MgCl$_{2}$ (Ibam, orthorhombic) | DFT-LDA | m$_{e}$*: 0.63 m_e
Ga$_{2}$In$_{3}$P$_{4}$As (R3m, rhombohedral) | DFT-LDA | m$_{e}$*: 0.06 m_e
cristobalite-like GeSe2 (I-42d), -0.8% uniaxial strain along [100] | DFT-LDA | m$_{e}$*: 0.53 m_e
Zn$_{3}$Se$_{2}$ (P4mm, tetragonal) | GGA-PBEsol (remark: doubtful) | m$_{e}$*: 0.25 m_e
Rb2PbGeO4 (C2) | mBJ (remark: doubtful) | m$_{e}$*: 1.99 m_e
TlGeI3 (Cmcm) | DFT-LDA | m$_{e}$*: 0.27 m_e
Al$_{2}$BaB$_{2}$O$_{7}$ (R32, rhombohedral), -1.5% biaxial strain in the (0001) plane | GGA-PBEsol | m$_{e}$*: 0.54 m_e
Zr$_{2}$BiLiSe$_{6}$ (Pmm2, orthorhombic) | GGA-PBEsol (remark: doubtful) | m$_{e}$*: 0.58 m_e
SnZn$_{2}$GeO$_{6}$ (R3, rhombohedral) | GGA-PBEsol | m$_{e}$*: 0.20 m_e
Ba2SrTi3O9 (P-3m1) | vdW-DF2 | m$_{e}$*: 0.62 m_e
AgKGeS$_{3}$ (P2$_{1}$, monoclinic) | GGA-PBE | m$_{e}$*: 0.42 m_e
Cu$_{3}$AgO$_{2}$ (R$\bar{3}$m, rhombohedral) | GGA-PBE | m$_{e}$*: 0.93 m_e
Ti$_{2}$PbBaO$_{6}$ (Fm$\bar{3}$m, cubic) | GGA-PBE | m$_{e}$*: 0.60 m_e
HfZrSr$_{2}$O$_{6}$ (P4/mmm, tetragonal), at 16 GPa | r²SCAN | m$_{e}$*: 0.47 m_e
cubic perovskite PbCsBr$_{3}$, +2.25% shear strain between [001] and [110] | GGA-PBEsol (remark: doubtful: the result may have an error that comes from the set-up or the analysis) | m$_{e}$*: 0.21 m_e
SnCd$_{2}$MgO$_{4}$ (Amm2, orthorhombic), +1% uniaxial strain along [010] | LAK | m$_{e}$*: 0.39 m_e